Simulation summary

Compound & Method & Remark & Thermochemical threshold energy at 0 K [eV] \\
\hline
gas-phase negative ion formation via e⁻ + WOI2 → WOI + I⁻ & ωB97M-V//ωB97X-D3(BJ) & not checked against measurements & 0.35 \\
the gas-phase dissociative ionization e⁻ + CHClI2 → CHClI + I⁺ + 2 e⁻ & r2SCAN-D4//ωB97X-D3(BJ) & - & 12.08 \\